Calculated properties

With PET-OMAD-S (machine-learned potential), we obtain for MgBaTe₂ in P4/mmm a G_VRH of 19.10 GPa, a VRH Young's modulus of 49.29 GPa, an elastic tensor component C11 of 65.63 GPa, an elastic tensor component C12 of 38.20 GPa, an elastic tensor component C13 of 14.10 GPa and an elastic tensor component C33 of 88.12 GPa.
Calculations on Zr₄HfN₄ in I4/m with PET-OMat-S (machine-learned potential) yield a G_VRH of 122.2 GPa, a VRH Young's modulus of 305.9 GPa, an elastic tensor component C11 of 377.3 GPa, an elastic tensor component C12 of 123.1 GPa, an elastic tensor component C13 of 111.2 GPa and an elastic tensor component C33 of 400.3 GPa.
Calculations on Al₆P₃AsSb₂ in P3m1 with DFT-PBEsol yield a G_VRH of 37.25 GPa, a VRH Young's modulus of 94.88 GPa, an elastic tensor component C11 of 125.7 GPa, an elastic tensor component C12 of 43.82 GPa and an elastic tensor component C13 of 37.53 GPa.
Calculations on Al₄Ga₃NiCa₂ in P4̄m2 with PET-OMat-S (machine-learned potential) (remark: doubtful: the cell is unstable against strain in DFT) yield a G_VRH of 12.87 GPa, a VRH Young's modulus of 36.11 GPa, an elastic tensor component C11 of 95.47 GPa, an elastic tensor component C12 of 36.04 GPa, an elastic tensor component C13 of 44.38 GPa and an elastic tensor component C33 of 124.1 GPa.
Calculations on PdFeTa₃ in Cmme with EAM (force field) yield a G_VRH of 47.72 GPa, a VRH Young's modulus of 130.9 GPa, a Poisson's ratio from the Hill-averaged bulk and shear moduli of 0.371, a polycrystalline longitudinal sound velocity of 4.024 km s⁻¹, a polycrystalline transverse sound velocity of 1.819 km s⁻¹ and an elastic-constant Debye temperature TD of 241.2 K.
With PET-OMat-S (machine-learned potential), we obtain for neptunium diboride in P6/mmm a G_VRH of 231.9 GPa, a VRH Young's modulus of 501.2 GPa, an elastic tensor component C11 of 450.0 GPa, an elastic tensor component C12 of 3.23 GPa, an elastic tensor component C13 of 114.0 GPa and an elastic tensor component C33 of 442.5 GPa.
With MACE-MPA-0 (machine-learned potential), we obtain for CoTi2O4 in Fd-3m a G_VRH of 46.79 GPa, a VRH Young's modulus of 128.1 GPa, an elastic tensor component C11 of 224.8 GPa, an elastic tensor component C12 of 131.6 GPa, an elastic tensor component C44 of 46.90 GPa and a Poisson's ratio from the Hill-averaged bulk and shear moduli of 0.369.
With SevenNet-0 (machine-learned potential), we obtain for PbCuY in P6₃/mmc a G_VRH of 19.35 GPa, a VRH Young's modulus of 52.90 GPa, an elastic tensor component C11 of 121.8 GPa, an elastic tensor component C12 of 80.30 GPa, an elastic tensor component C13 of 56.29 GPa and an elastic tensor component C33 of 56.50 GPa.
Calculations on CaH₂Se₂ in P3̄m1 (on the lattice of CaH2S2) with rVV10 yield a G_VRH of 10.63 GPa, a VRH Young's modulus of 29.17 GPa, an elastic tensor component C11 of 54.09 GPa, an elastic tensor component C12 of 35.53 GPa and an elastic tensor component C13 of 28.31 GPa.
Calculations on MnBeO₂ in I4̄2d (on the lattice of BeCdO2) with PET-OMat-S (machine-learned potential) yield a G_VRH of 53.03 GPa, a VRH Young's modulus of 134.7 GPa, an elastic tensor component C11 of 188.5 GPa, an elastic tensor component C12 of 63.15 GPa, an elastic tensor component C13 of 80.32 GPa and an elastic tensor component C33 of 97.67 GPa.
With MACE-MPA-0 (machine-learned potential), we obtain for NbSi4C5 in R3m a G_VRH of 103.2 GPa, a VRH Young's modulus of 263.2 GPa, an elastic tensor component C11 of 360.2 GPa, an elastic tensor component C12 of 124.7 GPa, an elastic tensor component C13 of 105.0 GPa and an elastic tensor component C33 of 364.8 GPa.
With PET-OMAD-S (machine-learned potential), we obtain for Zn₃PbSe₃Te in Imm2 a G_VRH of 13.87 GPa, a VRH Young's modulus of 36.98 GPa, a Poisson's ratio from the Hill-averaged bulk and shear moduli of 0.333, a polycrystalline longitudinal sound velocity of 3.007 km s⁻¹, a polycrystalline transverse sound velocity of 1.505 km s⁻¹ and an elastic-constant Debye temperature TD of 169.6 K.